Computed values

Hf in place of one N atom 4.3 Å below the TiN(100) surface, Hf relaxes off the site | BEEF-vdW on rescaled rev-vdW-DF2 geometries (remark: the same calculation in rev-vdW-DF2 missed its lab check on pure metals) | substitution energy E<sub>sub</sub>, Hf on N site, μ_Hf = μ(bulk Hf), μ_N = μ(NH<sub>3</sub>, gas) − 3/2 μ(H<sub>2</sub>): 10.87 eV
one Co dopant at a first-layer Cu lattice site of the Cu(111) slab | RPBE on rescaled rev-vdW-DF2 geometries (remark: the same calculation in rev-vdW-DF2 missed its lab check on pure metals) | energy of substituting an atom from ferromagnetic solid cobalt for copper, with the removed atom going to solid copper: 0.88 eV